Computed values

Formula; Space group; System; Theory; Remark; Result
aqueous HF2⁻ attack on the In-O bond joining In(OH)2(H2O) and OSn(OH)3 in a cluster model of an In/Ga/Zn/Sn oxide like IGZO or ITO; -; 3 additional explicit water molecules, 1 M etchant, pathway in which the metal first binds the incoming group; r²SCAN-D4/SMD//B3LYP-D4; "this method missed its lab check; the metal has fewer neighbors than in many solids, so may react far more easily than its film; the metal may hold too few waters; ωB97M-V's barriers on metals are below measured ones; forms with a further bridge, which can be much lower, were left out"; "Gibbs energy barrier at 25 °C (largest rise from the reactants or any minimum reached first) 51.7 kJ/mol; log10 of the Eyring rate per bond in s⁻¹ (25 °C, 1 mol/L of etchant) 3.7"
O vacancy with 2 N in place of 2 O beside it near the interface of amorphous HfO2 on amorphous Al2O3; -; a-Al2O3 side of interface 1, d = 0.1 Å; HSE06 hybrid DFT; one site in one model; "net spin moment (charge state +1) 1 μB; largest Hirshfeld spin of one atom, on N (charge state +1) 0.73 μB"
gaseous TaFCl; -; name: chlorofluorotantalum; G0W0@ωB97X-D3(BJ)//ωB97X-D3(BJ); "not checked against measurements; a ground state's spin is unsure"; "binding energy of occupied level 7 (counted from the highest, with levels of like energy grouped) 24.8 eV; binding energy of occupied level 8 (counted from the highest, with levels of like energy grouped) 35.9 eV"
additional rhodium atom in the amorphous Si2N2O matrix; -; cell average, taking the minimum-energy configuration from each cell; PBEsol on r²SCAN geometries; "not checked against measurements; a learned potential made the glass; the guest binds to a flaw of the glass in some cells; this method may prefer other sites; inside a band"; transition level above valence band (+2/+1) -0.15 eV
bridged organosilica glass (SiCOH) with 25% CH2 and 75% O bridges (simulated as Si32C16O48H32); -; reaction Si-O + H2S → Si-SH + H-O of one molecule with one Si-O bond, 3-bond average, typical sites; PBE0-D3(BJ) on r²SCAN+rVV10 geometries; "the same calculation in r2SCAN+rVV10 missed its lab check on reaction energies; the glass is a bond-switching model; at some sites the attacked bond doesn't fully break"; reaction energy (from the free gas and the empty glass, negative if favourable) 1.64 eV
wurtzite ZnO; P63mc; Cu on Zn's site next to N on O's site, charge -1, spin 1/2, about C3v symmetry, nucleus: Zn with 1 N at 1.92 Å and 3 O at 2.01 to 2.03 Å, 3.09 Å from the atom with the most spin, mean of 3 alike; DD-PBE0 on HSE06 geometries; -; "quadrupole coupling eQVzz/h of ⁶⁷Zn -24.4 MHz; net spin on the atom (in its Voronoi cell) 0.007 electrons"
Cl-decorated Ge dangling-bond defect (two Ge-Ge back bonds, one Ge-O back bond) close to the Ge(001)-Al2O3 interface; -; distance from interface 2 0.2 Å, within Ge, underside (001) face adjoining Al2O3; HSE06 hybrid DFT; "one site in one model; the site was built around H, so may be tight; a lower structure may be missing; not checked against measurements"; "passivation reaction energy (negative if exothermic) exchanging atoms with Cl2 molecules (Fermi level at mid-gap of Ge) -0.37 eV; passivation reaction energy (negative if exothermic) from HCl, releasing 1/2 H2 (Fermi level at mid-gap of Ge) 0.61 eV"
third transition state in the aqueous cleavage of the Ge-O bond of GeF3-OSiH3 (a cluster model of SiGe's oxide) by acid hydrolysis with H3O⁺; -; "3 further explicit waters, etchant at 1 mol/L, associative path; at this point: H transfer"; B3LYP-D4/C-PCM; -; "Ge-O distance (bond to the leaving group) 1.899 Å; magnitude of the imaginary frequency 319 cm-1"